DFT results

According to HSE, monoclinic ZnCu2SiSeSTe2 [Cm, monoclinic] has a density of 5.236 g/cm³, a mean distance to the nearest neighbour of 2.348 Å, a lattice constant a of 7.978 Å, a lattice constant b of 8.188 Å, a lattice constant c of 6.934 Å and a β of the conventional cell of 124.7 °.
According to HSE, cubic PtSTe [F-43m, cubic] has a theoretical band gap of 1.12 eV.
At the GGA-PBEsol level, orthorhombic Zn4BeS4Se [Imm2, orthorhombic] shows a mean electron mass of 0.19 electron masses.
According to WC, tetragonal Al4CuIr5 [P4/mmm, tetragonal] has a density of states within about 0.2 eV of the Fermi level of 0.273 states/eV per atom.